Formula & Space group & System & Method & Calculated band gap [eV] \\
\hline
HfNi$_{8}$ & No. 139 & (100) facet, 7.6 Å film & HISS & 0.00 \\
Cs$_{3}$RbOBr$_{2}$ & No. 71 & - & HSE06 & 1.75 \\
RaPbTeO$_{6}$ & No. 149 & (11$\bar{2}$0) facet, 5.5 Å film & HSE06 & 3.35 \\
La$_{3}$RuIn & - & (10$\bar{1}$0)-cut slab, about 13 Å thick (on the ordered crystal's own axes), with Y for the outermost La & HSE06 & 0.00 \\
SnGe$_{3}$ & No. 25 & (110) facet, 3.5 Å film, hydrogen-capped & r2SCAN & 2.88 \\
Mg4Au3In & R-3m & (10-10) surface, 6.8 Å film & PBEsol & 0.00 \\
Zr$_{8}$Ir$_{3}$Rh$_{3}$Co$_{2}$ & No. 8 & - & HSEsol & 0.00 \\
Rb$_{2}$NiS$_{2}$ & No. 71 & - & HISS & 3.11 \\
CdHg$_{2}$S$_{3}$ & No. 44 & - & r2SCAN & 0.34 \\
SrIn$_{2}$Bi & - & (100)-cut slab, about 10 Å thick (on the ordered crystal's own axes), with Ga for the outermost In & TM & 0.00 \\
Ti5Pd3 & P4/mmm & (110) surface, 8.2 Å film & HSE06 & 0.00 \\
MgRh$_{4}$Ge$_{6}$ & No. 121 & (001) facet, 13.6 Å film & r2SCAN & 0.00 \\
FeRh$_{2}$Ge & No. 139 & (100) facet, 7.9 Å film & PBEsol & 0.00 \\
K2NiF4-type dicalcium silicate & - & (100) facet, 8.9 Å film & HSEsol & 3.76 \\
Ca$_{2}$AgGaSe$_{4}$ & No. 121 & - & DD-PBE0 & 2.62 \\
Pb2SnSTe2 & P-3m1 & (11-20) surface, 8.8 Å film & HSE06 & 1.24 \\
LaPd$_{4}$Sn$_{2}$ & No. 136 & (001) facet, 6.3 Å film & HSE06 & 0.00 \\
Y$_{3}$Au$_{2}$Zn & - & (110)-cut slab, about 13 Å thick, with Ag for the outermost Au & HISS & 0.00 \\
ZnAl4As4Se & R3m & (11-20) surface, 4.0 Å film & HSE06 & 2.72 \\
LaCuO3 & Ama2 & (010) surface, 6.3 Å film & r2SCAN+rVV10 & 0.94 \\
AuAg$_{4}$ & - & (001)-cut slab, about 10 Å thick ({100} on the underlying cubic axes), with Cu for the outermost Ag & HSE06 & 0.00 \\
Ag3AsSe4 & Pmn21 & (100) surface, 4.0 Å film & HSE06 & 1.25 \\
BaSrAu$_{3}$ & No. 38 & - & LDA & 0.00 \\
ZrTiPt$_{2}$Si$_{2}$ & No. 160 & (11$\bar{2}$0) facet, 4.2 Å film & r2SCAN & 0.00 \\